TASK predicts that AlCuS4Sn in No. 82 (fixed CuAlSnSe4 cell) has a calculated bandgap energy of 1.66 eV.